Computed values

| Formula | Space group | System | Method | Electron affinity χ [eV] |
|---|---|---|---|---|
| MgZn2S3(1 0 0) | Cmc21 | 17.4 Å slab | r2SCAN | 3.3 |